| compound | space group | case | method | remark | result |
|---|---|---|---|---|---|
| PdPt3GeSi3 | Pm, monoclinic | biaxially strained by -1.5% in the (100) plane | DFT (PBEsol) | - | density of states within about 0.2 eV of the Fermi energy 0.242 states/eV per atom; energy difference ΔE with respect to the unstrained lattice 5.893 meV per atom; ⟨σ∥⟩ (tension positive) -4.025 GPa |
| InTh2 | I4/mcm, tetragonal | - | BLYP | - | density of states within about 0.2 eV of the Fermi energy 1.081 states/eV per atom |
| Zn3As2 | Pn-3m, cubic | under 6 GPa | DFT (PBE) | doubtful | density of states within about 0.2 eV of the Fermi energy 0.146 states/eV per atom |
| AlAuCdO4 | R3m, rhombohedral | - | DFT (PBE) | - | density of states within about 0.2 eV of the Fermi energy 0.300 states/eV per atom |
| CdAg3 | P6_3/mmc, hexagonal | under uniaxial strain of +0.75% in the [0001] direction | DFT (PBEsol) | - | density of states within about 0.2 eV of the Fermi energy 0.229 states/eV per atom; energy difference ΔE with respect to the unstrained lattice 0.343 meV per atom; stress along the uniaxial loading direction (positive for tension) 1.141 GPa |
| Ba3C | P6_3/mcm, hexagonal | - | AM05 | - | density of states within about 0.2 eV of the Fermi energy 0.702 states/eV per atom |
| AgSi3 | P-6m2, hexagonal | - | DFT-LDA | doubtful | density of states within about 0.2 eV of the Fermi energy 0.386 states/eV per atom; Fermi-surface average of vF 9.746 10⁵ m/s |
| GaAlNP | Pmm2 | +1% biaxial strain in the (001) plane, other dimensions held | DFT (PBEsol) | doubtful | density of states within about 0.2 eV of the Fermi energy 0.034 states/eV per atom |